Crystal  Case  Method  Remark  ΔETS relative to the clean surface (gas-phase reference for both) [eV]
reaction Rh(C2H4)2(acac)* → Rh(C2H4)(acac)* + C2H4* on Rh(111) precovered with 1.3 acac per nm²  1.57 nm² cell, acac: acetylacetonate  RPBE//rev-vdW-DF2  DFT didn't follow the whole path; the clean surface's value is doubtful; it binds differently on the clean surface  0.66
the reaction Ir(C2H4)2(acac)* → Ir(C2H4)2* + acac* on Ir(111) precovered with 7.4 Si per nm²  1.61 nm² cell, acac: acetylacetonate  r2SCAN+rVV10//rev-vdW-DF2  the same calculation in rev-vdW-DF2 missed its lab check on clean surfaces' barriers; the clean surface's value is doubtful  -0.97
reaction Ru(CH2CHCH2)2(cod)* → Ru(CH2CHCH2)(CH2CCH2)(cod)* + H* on Ru(0001) precovered with 1.9 CH2CHCH2 per nm²  1.59 nm² cell, cod: 1,5-cyclooctadiene  optB88-vdW//rev-vdW-DF2  the same calculation in rev-vdW-DF2 missed its lab check on clean surfaces' barriers; it binds differently on the clean surface  0.41
the reaction Mo(CO)2* → Mo(CO)* + CO* on Mo(110) precovered with 11.6 C per nm²  1.12 nm² cell  r2SCAN+rVV10//rev-vdW-DF2  the same calculation in rev-vdW-DF2 missed its lab check on clean surfaces' barriers; the layer has a lower arrangement that the search missed; the surface itself rearranges; counts from the reactant's rearranged layer; the search may have missed a lower arrangement of the layer; may include a further rebuilding of the surface; the clean surface's value is doubtful  0.30